Calculated properties

HSE06 run on trigonal Ca(SCN)2·4H2O (No. 154) finished: computed energy gap = 5.66 eV
HSE06 run on CaGaSiH (P3m1) finished: computed energy gap = 0.76 eV
r²SCAN run on rhombohedral Li7N2I (No. 160) finished: computed energy gap = 2.38 eV
HSE06 run on rhombohedral Bi3CmRu4O14 (No. 166) finished: computed energy gap = 0.62 eV
HSE06 run on orthorhombic NbI2Br2 (No. 71) finished: computed energy gap = 1.70 eV
r²SCAN run on monoclinic Nb2Ir2GeSi (No. 6) finished: computed energy gap = 0.74 eV
HSE06 run on orthorhombic RaPdO2 (No. 63) finished: computed energy gap = 2.36 eV
HSE06 run on monoclinic Na2CaCeBr8 (No. 10) finished: computed energy gap = 1.76 eV
r²SCAN+rVV10 run on orthorhombic CaCeCuSe3 (No. 63) finished: computed energy gap = 0.59 eV
HSE06 run on monoclinic SnSbP (No. 8) finished: computed energy gap = 0.00 eV
r²SCAN run on rhombohedral Cs2Sr(SeO3)2 (No. 166) finished: computed energy gap = 4.81 eV
HSE06 run on cubic TiCrFeGa (No. 216) finished: computed energy gap = 0.91 eV